- Al substituting for Ni at the Σ3 (112)[1-10] symmetric tilt grain boundary in CsCl-type NiAl, 1.24 solute atoms per nm²: RPBE (remark: not checked against measurements) segregation energy from the same sort of site in bulk NiAl (negative if bound) at the most stable site -0.45 eV